DFT results

Q: What does DFT (r2SCAN) give for the C$_{\mathrm{i}}$–P$_{\mathrm{C}}$ center in 4H-CSi (at the h site of C, total magnetic moment 0 μ_B for q = +3 and 1 μ_B for q = +2, metastable configuration for q = +2) (remark: it has rearranged away from the named sites; the pair isn't bound at some charges; such values missed their lab check)?
A: The PL band width W(0 K) for electron capture by the +3 state is 0.34 eV.

Q: What does hybrid DFT (HSE06) give for a Ni$_{\mathrm{Si}}$ center in sinoite (N$_{2}$OSi$_{2}$) (M$_{tot}$ = 5 μ_B at q = +1, M$_{tot}$ = 4 μ_B at q = 0) (remark: the spin is unsure; such values missed their lab check)?
A: The PL band width W(0 K) for electron capture by the +1 state is 0.54 eV.

Q: What does DD-r²SCAN give for interstitial O next to interstitial O in β-Si3N4 (P63/m) (net spin 1 μB at charge -1 and 0 μB at charge -2) (remark: such values missed their lab check)?
A: The PL band width W(0 K) for electron capture by the -1 state is 0.60 eV and the emission linewidth at 0 K for hole capture by the -2 charge state is 0.61 eV.

Q: What does DFT (r2SCAN) give for a Tc$_{\mathrm{Al}}$ center in α-Al$_{2}$O$_{3}$ (M$_{tot}$ = 2 μ_B at q = +2, M$_{tot}$ = 3 μ_B at q = +1) (remark: such values missed their lab check)?
A: The PL band width W(0 K) for electron capture by the +2 state is 0.73 eV.

Task: estimate the HISS result for Ca on Al's site next to a vacancy of Al in wurtzite AlN (P63mc) (net spin 1 μB at charge +1 and 0 μB at charge 0) (remark: the same atoms are lower as another defect; such values missed their lab check).
Answer: PL band width W(0 K) for electron capture by the +1 state 0.58 eV and emission linewidth at 0 K for hole capture by the 0 charge state 0.52 eV

Q: What does HISS give for the Nb$_{\mathrm{Hf}}$–In$_{\mathrm{Hf}}$ center in monoclinic HfO$_{2}$ (M$_{tot}$ = 0 μ_B at q = 0, M$_{tot}$ = 1 μ_B at q = -1) (remark: such values missed their lab check)?
A: The PL band width W(0 K) for electron capture by the 0 state is 0.61 eV.

Task: estimate the DD-r²SCAN result for an Ag$_{\mathrm{In}}$ center in zinc-blende InP (M$_{tot}$ = 2 μ_B at q = 0, M$_{tot}$ = 1 μ_B at q = -1) (remark: such values missed their lab check).
Answer: PL band width W(0 K) for electron capture by the 0 state 0.11 eV and emission linewidth at 0 K for hole capture by the -1 charge state 0.10 eV

Q: What does HISS give for As on Si's site next to C on O's site in alpha-quartz SiO2 (P3221) (net spin 0 μB at charge +1 and 1 μB at charge 0) (remark: it has rearranged away from the named sites; the same atoms are lower as another defect; such values missed their lab check)?
A: The PL band width W(0 K) for electron capture by the +1 state is 0.68 eV and the emission linewidth at 0 K for hole capture by the 0 charge state is 0.68 eV.